DFT results

According to one-shot HSE06 on r2SCAN+rVV10 orbitals and geometries, a freestanding (101)-oriented tetragonal Hf0.5Zr0.5O2 (P42/nmc) thin film with a thickness of 6 cation layers (indexed on a 3.6 × 3.6 × 5.2 Å cell, Hf and Zr in alternate planes, bare, doped with 1 Sr for Hf and 1 O vacancy per 45 Å² cell, dopants in the second cation layer) (remark: the same calculation in r2SCAN+rVV10 missed its lab check; the doped film is only metastable; the doped film is only metastable with the dopants in the middle) has a segregation energy from the film's middle (negative if favorable) of -2.159 eV per Sr.